Computed values

crystal, system, functional, remark, gallium-71 quadrupolar coupling C_Q [MHz], quadrupolar asymmetry parameter ηQ
InGaZnO₄ in the amorphous state, "Ga atom (bonded to 4 O; 2.38 Å from the defect) at interstitial H (charge -1; as a hydroxyl; nearest metals Ga at 2.4 Å, Zn at 2.7 Å, In at 2.7 Å, Ga at 2.9 Å and Ga at 3.0 Å)", r2SCAN meta-GGA, "such values missed their lab check; a learned potential made the glass; metals trap two of the electrons, and in HSE06 such forms are almost never as stable as charge +1; includes a lasting rearrangement of the glass", 19.5, 0.50